crystal & space group & method & electron DOS mass mde [m_0] & effective DOS Nc (T = 300 K) [per cm³] & energy of the next conduction band above the lowest one [eV] & effective hole mass [m_0] & density-of-states mass md* for holes [m_0] & effective density of states at the valence band edge at room temperature [per cm³] \\
\hline
CdTiO3 & Pmc21 & r²SCAN & 5.8 & 3.5e+20 & 0.00 & 3.3 & 3.6 & 1.7e+20 \\